At the DFT-LDA level, the neutral V_Fe defect in B₄FeNb in P6/mmm (supercell of 24 atoms) shows a density of states within about 0.4 eV of the Fermi level of 0.368 states/eV per atom.
At the PET-OMat-S (machine-learned potential) level, the neutral Hᵢ defect in As₂NiSrV in I4̄m2 (25-atom supercell, referenced to the pure elements) shows a formation energy of 0.32 eV.
According to TM, Mg2Pd3Cu3 in Pmmm has a density of states within about 0.4 eV of the Fermi level of 0.257 states/eV per atom.
At the GGA-PBEsol level, the Cl_S defect (site 3 of 3) in Ca₆S₅ in C2/m (1-in-15 replacement) shows a substitution energy of 0.62 eV.
According to SCAN+rVV10, Ba₅S₆Sn in C2/m has a computed widest gap near the Fermi level of 2.178 eV and a computed gap between filled and empty levels of 2.178 eV.
At the r2SCAN+rVV10 level, cobalt phosphosulfide (CoPS) in Pmn2₁ shows a formation energy of -0.69 eV/atom.
According to GAM, the Ti_Zr defect (next to 1 B and 5 N) in BN₄Zr₅ in I4/m (1-in-15 replacement) has a substitution energy of 0.48 eV.
According to HSEsol, Ca₉In₄N in P1̄ has a density of states within about 0.4 eV of the Fermi level of 0.548 states/eV per atom.
At the HSE06 hybrid DFT level, CrMoTa₄(110) surface in P4/mmm (t_film = 6.7 Å) shows a work function of 4.80 eV.
At the HSE06 hybrid DFT level, CuRh₄Zr₅(110) surface in P4/mmm (t_film = 9.3 Å) shows a density of states within about 0.2 eV of the Fermi level of 0.537 states/eV per atom.
At the HSE06 hybrid DFT level, the neutral V_Li defect in HLiPd in P4/mmm (48-atom supercell, referenced to the pure elements) (remark: doubtful: it includes the strain energy of another functional's geometry) shows a formation energy of 0.93 eV.
According to r2SCAN meta-GGA, a neutral C vacancy (site 3 of 3) in Nb2VWC3 in R3m (28-atom cell, from the pure elements) has a formation energy of 2.75 eV.